Relaxed structures from a DFT study of Au on Si's site next to interstitial Na in Si (Fd-3m)

They can include metastable forms and reference structures, such as a clean host or a free molecule. Learned potentials proposed many of the starting structures, and made any amorphous part.

A periodic cell (AuNaSi255, charge +1, net moment 1 μB), relaxed in DD-r2SCAN (8.5% exact exchange):
257
Lattice="-10.8755 10.8755 10.8755 10.8755 -10.8755 10.8755 10.8755 10.8755 -10.8755" pbc="T T T"
Si 9.521 9.523 -9.517
Si 8.164 10.886 -8.161
Si 6.809 9.519 -6.808
Si 8.19 8.16 -5.472
Si 13.59 8.159 -5.445
Si 8.154 13.595 -5.435
Si 14.952 4.082 -4.074
Si 6.85 6.789 -4.132
Si 12.236 6.797 -4.085
Si 9.526 9.519 -4.09
Si 6.798 12.231 -4.079
Si 5.519 8.167 -2.801
Si 5.44 2.72 -2.721
Si 10.876 2.716 -2.717
Si 16.31 2.717 -2.718
Si 8.171 5.435 -2.73
Si 13.59 5.439 -2.72
Si 10.88 8.158 -2.727
Si 8.171 10.878 -2.728
Si 5.437 13.588 -2.719
Si 2.714 16.31 -2.714
Si 4.222 6.743 -1.503
Si 4.073 1.376 -1.354
Si 9.521 1.354 -1.356
Si 14.954 1.361 -1.354
Si 1.367 4.108 -1.365
Si 6.822 4.064 -1.37
Si 12.236 4.077 -1.36
Si 17.665 4.083 -1.36
Si 9.525 6.795 -1.368
Si 14.947 6.798 -1.363
Si 6.821 9.511 -1.375
Si 4.08 12.222 -1.362
Si 9.519 12.229 -1.354
Si 1.357 14.949 -1.357
Si 6.79 14.946 -1.351
Si 4.057 17.669 -1.339
Si 2.868 7.978 -0.15
Si 0.003 0.011 0.003
Si 5.429 0.011 0.004
Si 10.876 -0.004 0.004
Si 16.316 0.003 0.002
Si 2.713 2.744 0.006
Si 8.169 2.713 0.001
Si 13.59 2.718 0.001
Si 5.477 5.426 -0.014
Si 10.878 5.437 -0.002
Si 16.299 5.435 -0.002
Si 8.172 8.155 -0.006
Si 13.591 8.156 -0.003
Si 5.458 10.869 -0.017
Si 2.724 13.588 -0.005
Si 0.003 16.31 0.003
Si 5.432 16.31 0.004
Si 2.709 19.037 0.009
Si 4.133 9.471 1.335
Si 4.073 -1.352 1.36
Si 9.512 -1.359 1.359
Si 14.958 -1.359 1.36
Si 1.359 1.375 1.359
Si 6.797 1.365 1.357
Si 12.235 1.357 1.359
Si 17.672 1.365 1.362
Si -1.365 4.108 1.367
Si 4.083 4.108 1.352
Si 9.524 4.076 1.359
Si 14.946 4.076 1.36
Au 1.359 6.736 1.359
Si 6.821 6.79 1.354
Si 12.235 6.797 1.359
Na 1.359 9.399 1.359
Si 9.523 9.513 1.36
Si 1.359 12.242 1.359
Si 6.806 12.227 1.36
Si -1.358 14.949 1.358
Si 4.076 14.949 1.361
Si 1.359 17.672 1.359
Si 5.431 -2.717 2.715
Si 2.715 0.011 2.716
Si 8.153 0.003 2.717
Si 13.593 -0.004 2.715
Si 0.005 2.744 2.713
Si 5.441 2.73 2.719
Si 10.879 2.718 2.718
Si 16.3 2.713 2.718
Si 8.17 5.435 2.721
Si 13.591 5.437 2.721
Si 5.475 8.145 2.728
Si 10.879 8.156 2.722
Si 8.168 10.874 2.72
Si -0.005 13.588 2.724
Si 5.451 13.597 2.711
Si -2.714 16.31 2.715
Si 2.715 16.31 2.716
Si 0.009 19.037 2.71
Si 2.802 5.444 2.803
Si 2.79 10.903 2.79
Si -0.15 7.977 2.869
Si 1.36 -1.352 4.073
Si 6.788 -1.354 4.07
Si 12.234 -1.362 4.071
Si -1.355 1.376 4.073
Si 4.07 1.375 4.071
Si 9.515 1.361 4.073
Si 14.948 1.354 4.075
Si 1.351 4.108 4.084
Si 6.804 4.083 4.079
Si 12.234 4.077 4.079
Si 17.647 4.064 4.089
Si 4.128 6.819 4.128
Si 9.523 6.798 4.082
Si 14.944 6.795 4.086
Si 1.335 9.471 4.134
Si 6.818 9.518 4.086
Si -1.362 12.222 4.081
Si 4.128 12.266 4.128
Si 1.361 14.949 4.076
Si -1.339 17.669 4.058
Si 4.07 17.675 4.07
Si -1.503 6.743 4.222
Si 8.146 -2.719 5.424
Si 13.6 -2.721 5.423
Si 0.004 0.011 5.43
Si 5.427 0.006 5.427
Si 10.874 -0.001 5.426
Si 16.322 0.003 5.424
Si 2.719 2.729 5.442
Si 8.159 2.717 5.436
Si 13.594 2.716 5.436
Si 10.88 5.439 5.439
Si 16.298 5.435 5.449
Si 8.17 8.157 5.448
Si 13.59 8.158 5.446
Si -2.719 13.588 5.438
Si 0.004 16.31 5.432
Si 5.424 16.31 5.425
Si -0.014 5.426 5.478
Si 5.47 5.431 5.471
Si 2.727 8.145 5.475
Si -2.801 8.167 5.519
Si -0.017 10.868 5.459
Si 5.459 10.863 5.46
Si 2.711 13.597 5.451
Si 6.776 -4.073 6.776
Si 12.24 -4.085 6.773
Si 4.07 -1.354 6.789
Si 9.508 -1.358 6.776
Si 14.969 -1.364 6.773
Si 1.356 1.365 6.798
Si 6.784 1.363 6.785
Si 12.234 1.352 6.788
Si -1.37 4.064 6.823
Si 4.078 4.083 6.804
Si 9.517 4.082 6.793
Si 14.945 4.071 6.804
Si 1.354 6.79 6.822
Si 6.818 6.803 6.819
Si 12.234 6.797 6.803
Si -6.808 9.519 6.809
Si -1.375 9.511 6.821
Si 4.086 9.518 6.818
Si 9.524 9.521 6.806
Si -4.08 12.231 6.798
Si 1.36 12.227 6.807
Si 6.809 12.239 6.81
Si -1.351 14.946 6.791
Si -4.132 6.789 6.85
Si 8.124 -5.445 8.124
Si 13.608 -5.449 8.117
Si 5.424 -2.719 8.146
Si 10.866 -2.73 8.119
Si 8.134 -0.012 8.135
Si 13.611 -0.007 8.136
Si 10.883 2.722 8.143
Si 10.875 -8.146 8.153
Si 2.717 0.002 8.154
Si 0.001 2.713 8.17
Si 5.436 2.717 8.16
Si -2.73 5.435 8.172
Si 2.721 5.435 8.171
Si 8.17 5.434 8.17
Si -5.472 8.16 8.191
Si -0.006 8.155 8.172
Si 5.448 8.157 8.17
Si 10.879 8.159 8.163
Si -8.161 10.886 8.165
Si -2.728 10.878 8.171
Si 2.719 10.874 8.168
Si 8.167 10.881 8.167
Si 9.524 -9.5 9.524
Si 9.466 -4.057 9.466
Si 1.358 -1.359 9.512
Si 6.776 -1.358 9.508
Si 12.259 -1.405 9.461
Si 4.072 1.361 9.515
Si 9.466 1.391 9.466
Si 1.358 4.076 9.524
Si 6.792 4.082 9.517
Si -1.368 6.795 9.526
Si 4.081 6.798 9.523
Si 9.524 6.799 9.524
Si -9.517 9.523 9.521
Si -4.091 9.519 9.527
Si 1.36 9.513 9.524
Si 6.806 9.521 9.524
Si 10.791 -5.432 10.792
Si 10.804 0.027 10.804
Si 8.152 -8.146 10.875
Si 8.119 -2.731 10.867
Si 0.003 -0.004 10.877
Si 5.426 -0.001 10.875
Si -2.717 2.716 10.876
Si 2.717 2.717 10.879
Si 8.143 2.722 10.883
Si -0.002 5.437 10.879
Si 5.439 5.439 10.88
Si -2.727 8.158 10.88
Si 2.721 8.156 10.879
Si 8.163 8.159 10.88
Si 6.773 -4.085 12.24
Si 4.07 -1.362 12.235
Si 1.359 1.357 12.235
Si 6.787 1.351 12.235
Si -1.36 4.077 12.236
Si 4.079 4.077 12.234
Si -4.085 6.797 12.236
Si 1.359 6.797 12.235
Si 6.803 6.797 12.234
Si 9.461 -1.405 12.26
Si 8.116 -5.449 13.608
Si 5.422 -2.721 13.6
Si 2.715 -0.004 13.593
Si 8.135 -0.007 13.611
Si 0.001 2.718 13.591
Si 5.435 2.716 13.594
Si -2.72 5.439 13.59
Si 2.72 5.437 13.591
Si -0.003 8.156 13.591
Si 5.446 8.158 13.59
Si 4.074 1.354 14.949
Si 1.36 4.076 14.946
Si 6.804 4.071 14.945
Si -1.363 6.798 14.947
Si 4.086 6.795 14.944
Si 1.36 -1.359 14.958
Si 6.773 -1.365 14.969
Si -1.354 1.361 14.955
Si -4.074 4.082 14.953
Si 0.001 0.003 16.317
Si 5.423 0.003 16.322
Si -2.718 2.717 16.31
Si 2.717 2.713 16.3
Si -0.003 5.435 16.299
Si 5.449 5.435 16.298
Si 4.089 4.064 17.647
Si 1.362 1.365 17.673
Si -1.36 4.083 17.666

A periodic cell (AuNaSi255), relaxed in DD-r2SCAN (8.5% exact exchange):
257
Lattice="-10.8755 10.8755 10.8755 10.8755 -10.8755 10.8755 10.8755 10.8755 -10.8755" pbc="T T T"
Si 9.523 9.531 -9.516
Si 10.884 8.165 -8.166
Si 8.17 10.898 -8.161
Si 6.814 9.526 -6.809
Si 8.19 8.161 -5.472
Si 13.586 8.162 -5.448
Si 6.848 6.79 -4.13
Si 12.234 6.797 -4.088
Si 9.527 9.526 -4.095
Si 6.799 12.231 -4.081
Si 4.069 14.944 -4.07
Si 5.514 8.163 -2.795
Si 5.438 2.723 -2.72
Si 8.17 5.433 -2.73
Si 13.588 5.437 -2.723
Si 10.879 8.161 -2.731
Si 8.168 10.876 -2.727
Si 5.435 13.583 -2.716
Si 2.714 16.307 -2.711
Si 4.218 6.735 -1.5
Si 14.952 1.36 -1.353
Si 6.82 4.066 -1.366
Si 12.234 4.076 -1.361
Si 17.66 4.08 -1.367
Si 9.525 6.797 -1.37
Si 14.945 6.796 -1.365
Si 6.819 9.509 -1.374
Si 4.079 12.211 -1.36
Si 9.519 12.229 -1.354
Si 1.358 14.943 -1.354
Si 6.789 14.944 -1.351
Si 4.06 1.4 -1.342
Si 4.056 17.67 -1.338
Si 2.856 7.945 -0.137
Si 0.004 0.024 0.005
Si 5.423 0.023 0.005
Si 10.875 -0.005 0.004
Si 16.316 0.003 0.004
Si 8.168 2.712 0.001
Si 13.59 2.718 0.002
Si 2.702 2.785 0.016
Si 5.472 5.422 -0.006
Si 10.878 5.438 -0.003
Si 16.298 5.433 -0.004
Si 8.17 8.152 -0.005
Si 13.59 8.154 -0.003
Si 5.454 10.858 -0.009
Si 10.878 10.87 0.001
Si 2.721 13.576 -0.003
Si 8.157 13.589 0.002
Si 0.008 16.307 0.009
Si 5.429 16.307 0.004
Si 4.129 9.445 1.328
Si 9.51 -1.36 1.36
Si 14.958 -1.36 1.359
Si 4.069 -1.344 1.36
Si 1.358 1.396 1.36
Si 6.796 1.369 1.362
Si 12.234 1.356 1.36
Si 17.672 1.369 1.357
Si 4.075 4.136 1.388
Si 9.523 4.077 1.358
Si 14.945 4.077 1.361
Au 1.358 6.678 1.36
Si 6.82 6.79 1.357
Si 12.234 6.795 1.36
Na 1.359 9.352 1.36
Si 9.523 9.511 1.36
Si 1.358 12.221 1.36
Si 6.804 12.222 1.358
Si -1.355 14.943 1.36
Si 4.072 14.943 1.36
Si 1.358 17.673 1.36
Si 5.426 -2.713 2.712
Si 16.324 -2.715 2.715
Si 2.713 0.024 2.714
Si 8.152 0.003 2.716
Si 13.593 -0.005 2.716
Si 5.438 2.738 2.717
Si 10.878 2.718 2.717
Si 16.3 2.712 2.718
Si 0.014 2.785 2.704
Si 8.17 5.433 2.724
Si 13.59 5.438 2.723
Si 5.478 8.141 2.74
Si 10.878 8.154 2.722
Si 8.169 10.874 2.72
Si -0.004 13.576 2.722
Si 5.446 13.59 2.71
Si -2.712 16.307 2.715
Si 2.709 16.307 2.71
Si 2.829 5.533 2.83
Si 2.786 10.879 2.788
Si -0.138 7.945 2.857
Si 6.786 -1.353 4.069
Si 12.234 -1.364 4.071
Si 1.359 -1.344 4.07
Si -1.343 1.4 4.062
Si 4.072 1.381 4.074
Si 9.516 1.36 4.072
Si 14.948 1.353 4.075
Si 1.387 4.136 4.076
Si 6.808 4.08 4.086
Si 12.234 4.076 4.081
Si 17.648 4.066 4.085
Si 9.523 6.796 4.084
Si 14.943 6.797 4.089
Si 1.327 9.445 4.13
Si 6.822 9.517 4.087
Si 12.234 9.515 4.083
Si -1.362 12.211 4.08
Si 4.12 12.252 4.121
Si -4.072 14.944 4.071
Si 1.358 14.943 4.073
Si 6.794 14.953 4.073
Si -1.339 17.67 4.057
Si 4.058 17.675 4.059
Si -1.501 6.735 4.219
Si 4.178 6.807 4.179
Si 8.141 -2.719 5.421
Si 13.598 -2.723 5.424
Si 0.003 0.023 5.424
Si 5.425 0.008 5.426
Si 10.873 -0.002 5.424
Si 16.321 0.001 5.425
Si -2.721 2.723 5.439
Si 2.715 2.738 5.44
Si 8.162 2.715 5.438
Si 13.592 2.713 5.437
Si 10.88 5.438 5.443
Si 16.298 5.433 5.449
Si -2.718 13.583 5.436
Si 2.709 13.59 5.447
Si 8.155 13.591 5.431
Si 0.003 16.307 5.43
Si 5.406 16.31 5.407
Si -0.007 5.422 5.473
Si 5.504 5.431 5.505
Si 2.739 8.141 5.479
Si -2.797 8.163 5.515
Si 8.173 8.156 5.453
Si -0.01 10.858 5.455
Si 5.459 10.861 5.46
Si 6.751 -4.076 6.752
Si 12.236 -4.086 6.774
Si 4.067 -1.353 6.787
Si 9.507 -1.359 6.772
Si 14.968 -1.367 6.775
Si 12.236 1.347 6.79
Si 1.361 1.369 6.797
Si 6.786 1.361 6.787
Si -1.367 4.066 6.821
Si 4.085 4.08 6.809
Si 9.52 4.077 6.799
Si -4.131 6.79 6.85
Si 1.356 6.79 6.821
Si 6.842 6.8 6.843
Si 12.234 6.797 6.807
Si -6.811 9.526 6.815
Si -1.375 9.509 6.82
Si 4.086 9.517 6.823
Si 9.525 9.522 6.807
Si -4.082 12.231 6.8
Si 1.357 12.222 6.805
Si 6.807 12.237 6.808
Si -1.353 14.944 6.79
Si 4.072 14.953 6.796
Si 13.599 -5.454 8.122
Si 8.089 -5.445 8.09
Si 5.42 -2.719 8.142
Si 10.854 -2.735 8.116
Si 8.134 -0.015 8.135
Si 13.602 -0.018 8.14
Si 10.883 2.714 8.147
Si 10.877 -8.138 8.155
Si 2.714 0.003 8.153
Si 0 2.712 8.169
Si 5.437 2.716 8.164
Si -2.731 5.433 8.171
Si 2.723 5.433 8.171
Si 8.186 5.434 8.187
Si -5.473 8.161 8.191
Si -0.006 8.152 8.171
Si 5.452 8.156 8.174
Si 10.882 8.162 8.168
Si -8.162 10.898 8.171
Si -2.728 10.876 8.17
Si 2.719 10.874 8.171
Si 8.167 10.883 8.168
Si 0 13.589 8.158
Si 5.43 13.591 8.156
Si 9.414 -4.069 9.416
Si 9.52 -9.495 9.521
Si 12.206 -6.74 9.519
Si 1.359 -1.36 9.512
Si 6.771 -1.359 9.508
Si 12.266 -1.431 9.465
Si 4.071 1.36 9.518
Si 9.472 1.377 9.474
Si 1.357 4.077 9.524
Si 6.798 4.077 9.522
Si -1.371 6.797 9.526
Si 4.083 6.796 9.524
Si 9.534 6.8 9.536
Si -9.518 9.531 9.525
Si -4.097 9.526 9.529
Si 1.359 9.511 9.524
Si 6.806 9.522 9.526
Si -1.356 12.229 9.52
Si 10.763 -5.343 10.764
Si 10.806 0.003 10.807
Si 8.154 -8.138 10.878
Si 8.115 -2.735 10.855
Si 5.423 -0.002 10.874
Si 2.716 2.718 10.879
Si 8.146 2.714 10.885
Si -0.005 5.438 10.879
Si 5.442 5.437 10.881
Si -8.167 8.165 10.885
Si -2.732 8.161 10.88
Si 2.721 8.154 10.88
Si 8.167 8.162 10.883
Si 9.517 -6.74 12.207
Si 6.773 -4.086 12.238
Si 4.07 -1.364 12.235
Si 6.788 1.347 12.237
Si 1.358 1.356 12.235
Si -1.363 4.076 12.235
Si 4.08 4.076 12.235
Si -4.089 6.797 12.236
Si 1.358 6.795 12.235
Si 6.806 6.797 12.235
Si 9.464 -1.431 12.267
Si 8.12 -5.454 13.601
Si 5.422 -2.723 13.6
Si 2.714 -0.005 13.594
Si 8.139 -0.018 13.604
Si 0.001 2.718 13.591
Si 5.436 2.713 13.593
Si -2.725 5.438 13.589
Si 2.722 5.438 13.592
Si -0.004 8.154 13.591
Si 4.074 1.353 14.949
Si 1.36 4.077 14.947
Si -1.366 6.796 14.946
Si 4.088 6.797 14.944
Si 6.774 -1.367 14.969
Si -1.354 1.36 14.953
Si 2.714 -2.715 16.326
Si 0.003 0.003 16.317
Si 5.424 0.001 16.322
Si 2.717 2.712 16.301
Si -0.006 5.433 16.3
Si 5.448 5.433 16.3
Si 4.084 4.066 17.649
Si 1.356 1.369 17.673
Si -1.368 4.08 17.662

A periodic cell (AuNaSi255, charge -1, net moment 1 μB), relaxed in DD-r2SCAN (8.5% exact exchange):
257
Lattice="-10.8755 10.8755 10.8755 10.8755 -10.8755 10.8755 10.8755 10.8755 -10.8755" pbc="T T T"
Si 8.162 10.864 -8.16
Si 6.797 9.513 -6.797
Si 12.232 9.513 -6.799
Si 9.516 12.231 -6.799
Si 10.873 5.439 -5.44
Si 16.311 5.437 -5.438
Si 13.579 8.142 -5.439
Si 8.156 8.154 -5.439
Si 5.437 10.872 -5.439
Si 8.157 13.59 -5.439
Si 4.077 4.08 -4.078
Si 9.523 4.085 -4.076
Si 6.794 6.797 -4.08
Si 12.227 6.79 -4.078
Si 9.513 9.517 -4.081
Si 6.792 12.237 -4.08
Si 4.066 14.962 -4.064
Si 5.44 2.724 -2.717
Si 8.152 5.438 -2.72
Si 13.593 5.433 -2.721
Si 5.426 8.156 -2.728
Si 10.871 8.156 -2.722
Si 8.152 10.879 -2.726
Si 5.433 13.598 -2.72
Si 2.748 16.34 -2.681
Si 9.517 1.362 -1.354
Si 1.358 4.078 -1.357
Si 6.795 4.081 -1.356
Si 12.233 4.075 -1.362
Si 4.06 6.796 -1.375
Si 9.508 6.8 -1.364
Si 14.955 6.794 -1.367
Si 1.356 9.513 -1.354
Si 6.781 9.521 -1.375
Si 4.071 12.237 -1.361
Si 4.081 1.373 -1.345
Si 0.003 0.006 0.01
Si 5.44 0.003 0.008
Si 2.718 2.726 0.011
Si 8.157 2.722 0.005
Si 13.585 2.698 -0.011
Si 19.034 2.712 -0.002
Si 0 5.437 0.002
Si 5.411 5.441 -0.022
Si 10.861 5.428 -0.009
Si 2.715 8.154 0
Si 8.128 8.157 -0.021
Si -0.004 10.842 0.034
Si 5.429 10.879 -0.003
Si 2.708 13.6 -0.006
Si 15.01 4.027 1.303
Si 6.759 6.793 1.33
Si 12.225 6.804 1.318
Si 9.46 9.603 1.271
Si 4.078 -1.359 1.365
Si 9.518 -1.359 1.366
Si 14.951 -1.357 1.362
Si 17.679 1.347 1.358
Si 1.357 1.364 1.368
Si 6.798 1.362 1.367
Si 12.221 1.359 1.368
Si -1.359 4.074 1.359
Si 4.08 4.08 1.365
Si 9.501 4.087 1.371
Si 1.36 6.794 1.363
Si -1.359 9.493 1.383
Si 4.072 9.517 1.36
Si 1.357 12.233 1.359
Si 6.783 12.248 1.356
Si 4.072 14.955 1.357
Si 1.356 17.67 1.354
Si 10.754 8.255 2.619
Si 5.438 -2.721 2.723
Si 10.878 -2.718 2.722
Si 2.718 0.002 2.722
Si 8.156 -0.002 2.725
Si 13.59 0.005 2.723
Si 0.001 2.722 2.725
Si 5.444 2.725 2.729
Si 10.861 2.723 2.733
Si 16.324 2.698 2.728
Si 13.657 5.34 2.656
Si -2.717 5.433 2.72
Si 2.722 5.439 2.723
Si 8.118 5.465 2.689
Si 0.001 8.142 2.734
Si 5.433 8.159 2.715
Si -2.715 10.875 2.722
Si 2.715 10.878 2.719
Si 8.131 10.894 2.72
Si -0.001 13.596 2.715
Si 5.426 13.602 2.72
Si 2.714 16.314 2.716
Si 0 19.03 2.715
Si 9.473 6.793 4.018
Si 9.52 -4.077 4.084
Si 14.952 -4.077 4.077
Si 6.791 -1.363 4.081
Si 12.23 -1.356 4.083
Si 4.078 1.357 4.08
Si 9.498 1.36 4.093
Si 14.946 1.359 4.092
Si 12.203 4.049 4.111
Si -4.076 4.075 4.08
Si 1.361 4.08 4.082
Si 6.812 4.076 4.086
Si -1.36 6.79 4.086
Si 4.083 6.795 4.081
Na 12.224 6.827 4.089
Si -4.07 9.521 4.083
Si 1.361 9.513 4.081
Si 6.785 9.521 4.083
Si -1.355 12.237 4.079
Si 4.07 12.24 4.08
Si 9.509 12.239 4.078
Si -4.076 14.959 4.077
Si 1.355 14.956 4.076
Si 6.794 14.954 4.079
Si -1.361 17.673 4.075
Si 4.074 17.669 4.077
Si 10.874 -5.438 5.439
Si 16.312 -5.437 5.436
Si 8.156 -2.718 5.439
Si 13.591 -2.718 5.435
Si 0 -0.001 5.436
Si 5.404 -0.033 5.442
Si 10.87 0.003 5.442
Si 2.722 2.72 5.439
Si 0.002 5.439 5.44
Si 5.446 5.434 5.438
Si 8.158 8.147 5.404
Si -2.716 8.156 5.442
Si 2.723 8.154 5.437
Si -5.396 10.917 5.437
Si 0.001 10.874 5.437
Si 5.427 10.882 5.434
Si -2.704 13.61 5.436
Si 2.712 13.598 5.437
Si 8.151 13.594 5.439
Si 8.104 2.665 5.471
Si 13.58 2.723 5.452
Si -5.43 5.428 5.452
Si 10.863 10.886 5.45
Au 10.72 5.399 5.593
Si 6.798 -4.08 6.795
Si 12.229 -4.077 6.793
Si 4.055 -1.383 6.796
Si 9.511 -1.358 6.802
Si 14.947 -1.359 6.795
Si 6.75 1.312 6.798
Si 1.359 1.362 6.793
Si 12.22 1.36 6.815
Si -1.362 4.085 6.79
Si 4.083 4.077 6.799
Si -4.074 6.8 6.805
Si 1.362 6.798 6.798
Si 6.824 6.779 6.791
Si 12.295 6.793 6.84
Si -1.357 9.517 6.8
Si 4.086 9.507 6.796
Si 9.524 9.483 6.789
Si 1.361 12.231 6.797
Si 6.799 12.225 6.797
Si -4.051 12.262 6.802
Si 4.079 14.95 6.796
Si 9.447 3.924 6.866
Si -6.709 9.603 6.853
Si 8.163 -5.438 8.15
Si 13.582 -5.438 8.148
Si 0.002 2.735 8.141
Si 5.454 8.14 8.146
Si 8.167 10.857 8.146
Si 10.874 -8.157 8.162
Si 5.436 -2.724 8.154
Si 10.874 -2.718 8.157
Si 2.716 0 8.153
Si 8.148 -0.006 8.165
Si 13.588 -0.002 8.157
Si 5.434 2.711 8.162
Si 10.842 2.665 8.209
Si -2.718 5.438 8.161
Si 2.723 5.439 8.156
Si 8.155 5.389 8.158
Si 10.909 8.146 8.155
Si -5.417 8.157 8.185
Si 0.001 8.155 8.157
Si -8.158 10.894 8.181
Si -2.712 10.879 8.161
Si 2.721 10.864 8.151
Si 0.001 13.59 8.156
Si 5.44 13.588 8.154
Si 6.81 -6.803 9.503
Si 9.518 -4.08 9.515
Si 1.355 -1.355 9.507
Si 6.794 -1.367 9.519
Si -1.364 1.387 9.489
Si 4.073 1.358 9.518
Si -4.082 4.081 9.518
Si 1.36 4.083 9.513
Si 6.78 4.079 9.533
Si 12.227 4.076 9.501
Si -1.358 6.797 9.519
Si 4.084 6.798 9.516
Si 9.522 6.779 9.489
Si -9.521 9.521 9.528
Si -4.063 9.521 9.532
Si 1.359 9.513 9.516
Si 6.803 9.506 9.51
Si 4.079 12.222 9.509
Si 9.515 12.225 9.514
Si 9.515 1.312 9.563
Si -6.769 6.793 9.554
Si 0 0.042 10.834
Si 5.459 -5.436 10.854
Si 2.722 -2.714 10.862
Si 8.159 -2.724 10.877
Si 5.436 -0.002 10.877
Si -2.721 2.724 10.873
Si 2.716 2.723 10.875
Si 8.151 2.711 10.879
Si -5.416 5.441 10.902
Si 0.002 5.438 10.877
Si 5.424 5.433 10.889
Si 10.875 5.434 10.867
Si 8.167 8.14 10.859
Si -8.153 8.159 10.88
Si -2.71 8.156 10.887
Si 2.722 8.156 10.874
Si 0.001 10.872 10.876
Si 5.441 10.866 10.872
Si 6.804 -4.082 12.234
Si 4.077 -1.36 12.236
Si 1.356 1.369 12.23
Si 6.795 1.358 12.24
Si -1.36 4.08 12.236
Si 4.068 4.08 12.245
Si 9.514 4.077 12.23
Si 1.36 6.799 12.236
Si 6.797 6.797 12.229
Si 9.516 9.507 12.227
Si -4.063 6.796 12.253
Si 5.451 -2.714 13.591
Si 2.723 0.014 13.59
Si -0.004 2.721 13.596
Si 5.438 2.723 13.596
Si -2.71 5.437 13.606
Si 2.712 5.438 13.601
Si 8.157 5.439 13.589
Si 5.438 8.156 13.591
Si 4.119 -4.071 14.963
Si 1.357 -1.312 14.956
Si 4.083 1.369 14.957
Si 1.355 4.079 14.958
Si 2.717 2.721 16.317
Si 2.818 -2.62 16.435
Si 1.359 1.363 17.679
Si -1.358 4.075 17.671
